DFT results

thermal ALD of Mo on Mo(110) from Mo(C6H6)2, then CH3CH2OH, doses: 10 Pa for 2 s then 100 Pa for 10 s, with 5 s purges by a mean-field microkinetic model on rev-vdW-DF2 (worse than guessing on published processes) (remark: this model missed its lab check; the model has no sink for the precursor's carbon, so any that stays limits growth; no growth of Mo, with solid MoC favoured; that may be false, as this functional puts deposition too far uphill) => net Mo growth per cycle (100 °C) 0.00 atoms/nm²